Simulation summary

When an Al–Fe defect pair (Al(Si)–Fe(i)) in c-Si (charge +1, spin 2, about Cs symmetry, nucleus: Si with 4 Si at 2.34 to 2.36 Å, 4.81 Å from the atom with the most spin, mean of 2 alike) is calculated with DD-PBE0 on HSE06 geometries (remark: the isotropic part lacks core polarization), the ²⁹Si a_iso is -2.75 MHz and the ²⁹Si dipolar hyperfine coupling T (A∥ = a_iso + 2T) is -1.46 MHz.
When C replacing Si (C(Si)) in beta-Si3N4 (P6_3/m) (charge -3, spin 1/2, about C1 symmetry, nucleus: Si with 4 N at 1.71 to 2.13 Å and 1 C at 1.94 Å, 1.94 Å from the atom with the most spin) is calculated with r2SCAN on HSE06 geometries (remark: this charge is never the stable one; the isotropic part lacks core polarization), the ²⁹Si a_iso is 31.9 MHz and the ²⁹Si dipolar hyperfine coupling T (A∥ = a_iso + 2T) is 1.94 MHz.
When Zn replacing Si (Zn(Si)) in 4H-SiC (4H polytype, charge +1, spin 3/2, on the hexagonal site of Si, about C3v symmetry, nucleus: Si with 4 C at 1.87 to 1.88 Å, 1.87 Å from the atom with the most spin, mean of 3 alike) is calculated with HSE06 hybrid DFT (remark: the isotropic part lacks core polarization), the ²⁹Si a_iso is 6.91 MHz and the ²⁹Si dipolar hyperfine coupling T (A∥ = a_iso + 2T) is -0.43 MHz.